First-principles data

tetragonal PtTa [P4/mmm] was studied in WC, where its mean density of states in a window of roughly ±0.2 eV centred on E_F equals 0.569 states/eV per atom and its ⟨v_F⟩ equals 6.187 10⁵ m/s.
hexagonal magnesium boron nitride (-3% (0001) biaxial strain, out-of-plane dimension fixed) was studied in r²SCAN, where its strain energy equals 20.35 meV per atom and its avg. in-plane stress (+ = tension) equals -9.199 GPa.
Sb2Se3 [P21/m] was studied in r²SCAN, where its frequency of the lowest Γ-point optical mode (negative values denote imaginary frequencies) equals -39.41 cm^-1.
triclinic SeTe2 [P1] was studied in HSE06+D3, where its frequency of the lowest Γ-point optical mode (negative values denote imaginary frequencies) equals 43.44 cm^-1.
Within GGA-PBEsol, trigonal Al2C2Sr [P-3m1] is found to have a calculated band gap E_g of 0.38 eV.
Within AM05, trigonal N4NbRuW2 [P3m1] (remark: doubtful: it includes the strain energy of another functional's geometry) is found to have a ΔE_f of -0.34 eV atom⁻¹.
Within rVV10, monoclinic O3PtTe [P2_1/m] is found to have an average volume per atom of 16.1 Å³ per atom.
Within r²SCAN+rVV10, trigonal CuHfN2 [P3m1] is found to have a mean density of states in a window of roughly ±0.2 eV centred on E_F of 0.867 states/eV per atom and a ⟨v_F⟩ of 2.538 10⁵ m/s.
tetragonal AgNb2Ru [P4/mmm] was studied in HSE, where its C13 equals 166.8 GPa, its C33 equals 322.2 GPa, its C44 equals 118.5 GPa, its polycrystalline Poisson's ratio ν (Hill average) equals 0.336, its longitudinal sound velocity v_l (polycrystalline) equals 5.556 km s⁻¹ and its polycrystalline transverse sound velocity equals 2.761 km s⁻¹.
Within M06-SX, Ga3Al2As4Sb [Imm2] is found to have a calculated band gap E_g of 1.41 eV.
hexagonal AuC2SbTi4 [P-6m2] was studied in vdW-DF-cx, where its average volume per atom equals 14.1 Å³ per atom.
Within rVV10, rhombohedral palladium dioxide (PdO2) [R-3m] (cell parameters taken from NiO2) is found to have a frequency of the lowest Γ-point optical mode (negative values denote imaginary frequencies) of 501.6 cm^-1.